* H interstitial near the HfO2–Si(001) interface, 0.6 Å inside a-HfO2, from interface 2, the lower Si(001)/a-HfO2 interface, bonded to 1 O in the +1 charge state and to 1 Si in the -1 state: DFT-r2SCAN (remark: one site in one model; shallow levels aren't counted) stable charge state at the Si VBM 1 e, stable charge state at the Si CBM -1 e
* Si vacancy near the interface of HfO2/SiO2 on (001)-oriented Si, Si side of interface 1 (upper Si(001) face adjoining SiO2), depth 1.7 Å, site with 4 Si neighbors: HISS (remark: one site in one model; shallow levels aren't counted; a nearby site is lower; a lower state of another sort isn't counted; the defect moves or rebonds away from this site; includes a wider rearrangement of the stack) stable charge state at the Si VBM 2 e, stable charge state at the Si CBM -1 e
* O interstitial near the SiO2–Si(110) interface, on the a-SiO2 side, 4.8 Å from interface 1, bonds to Si: 2 at charge 0, 2 at charge -2: DFT-HSE06 (remark: one site in one model; shallow levels aren't counted; the defect moves or rebonds away from this site; its depth differs with its charge) stable charge state at the Si VBM 0.00 e, stable charge state at the Si CBM -2 e
* a Si dangling bond (backed by three Si) with B in place of the Si near the interface of Si2N2O on Si(001), 1.0 Å into the Si from interface 2: DFT-HSE06 (remark: one site in one model; shallow levels aren't counted) stable charge state at the Si VBM 0.00 e, stable charge state at the Si CBM -1 e